{"formula": "CuZnVO₄", "sg": "I2₁2₁2₁", "xc": "r²SCAN+U+rVV10", "volume [Å³ per atom]": 12.2}